* one O atom on free-standing pristine monolayer 1H-MoS2, at the transition state for passing through: r2SCAN+rVV10 (remark: bonds of the sheet break open) harmonic frequency of the adsorbate's highest mode (frozen substrate) 726 1/cm, harmonic wavenumber ν̃ of the 2nd highest guest mode (rigid membrane) 479 1/cm, harmonic wavenumber of the guest with the sheet held still (3rd highest mode, negative if imaginary) -249 cm-1
* one H2O molecule on free-standing monolayer h-BN with a triangular nine-atom hole (six B and three N) whose 9 rim atoms each carry one H, at the transition state for passing through: r2SCAN+rVV10 (remark: the top lies outside the opening, and another way may avoid it; within the noise) 7th highest harmonic wavenumber of the guest species (membrane atoms fixed) 59 1/cm, 8th highest harmonic wavenumber of the guest species (membrane atoms fixed) 41 1/cm
* H$_{2}$S (one molecule) on hexagonal bilayer SiO$_{2}$ (free-standing, no defects), at the transition state for passing through: r2SCAN+rVV10 harmonic frequency of the adsorbate's highest mode (frozen substrate) 2738 1/cm, harmonic wavenumber ν̃ of the 2nd highest guest mode (rigid membrane) 2679 1/cm, ω$_{harm}$ of the guest (3rd highest mode, frozen sheet) 1204 1/cm, 4th highest harmonic wavenumber of the guest species (membrane atoms fixed) 395 1/cm, 5th highest harmonic wavenumber of the guest species (membrane atoms fixed) 383 1/cm, 6th highest harmonic wavenumber of the guest species (membrane atoms fixed) 334 1/cm
* one O atom on free-standing pristine monolayer h-BN, at the transition state for passing through: r2SCAN+rVV10 (remark: bonds of the sheet break open) harmonic frequency of the adsorbate's highest mode (frozen substrate) 1352 1/cm, harmonic wavenumber ν̃ of the 2nd highest guest mode (rigid membrane) 308 1/cm, harmonic wavenumber of the guest with the sheet held still (3rd highest mode, negative if imaginary) -391 cm-1